First-principles data

We ran GGA-PBEsol on Te substituting for Sb in Al3As2Sb [P3m1] (1 in 4) and found that its lattice parameter along the a axis is 4.144 Å, its lattice parameter c is 10.08 Å, its mean dopant-site bond length (CN = 4) is 2.704 Å and its ΔV/V (per-atom volumes) is 0.309 %.